According to EAM (force field), W6Ag in R-3, rhombohedral has a shear modulus (Hill average) of 127.6 GPa, a Young's modulus (Hill average) of 326.2 GPa, an elastic constant C11 of 426.0 GPa, an elastic constant C12 of 160.3 GPa, an elastic constant C13 of 150.7 GPa and an elastic constant C33 of 436.1 GPa.